Computed values

Formula & Space group & Case & Theory & Volume [Å³ per atom] \\
\hline
Ni3S8 & R-3 & - & r2SCAN meta-GGA & 16.2 \\
Ti3Al2Si4 & Imm2 & - & r2SCAN meta-GGA & 14.7 \\
MgHf4O9 & I-4 & - & r2SCAN meta-GGA & 11.2 \\
Na$_{6}$Li$_{2}$MnO$_{6}$ & R$\bar{3}$ & - & r2SCAN meta-GGA & 11.2 \\
Ti$_{2}$InBi & P4/nmm & NSP calculation & r2SCAN meta-GGA & 23.9 \\
PbYO & P4/nmm & - & r2SCAN meta-GGA & 21.0 \\
Ba$_{2}$CuInS$_{4}$ & I$\bar{4}$ & - & HSE06 hybrid DFT & 26.1 \\
CuMg$_{23}$W$_{7}$ReO$_{48}$ & P1 & - & r2SCANh & 10.1 \\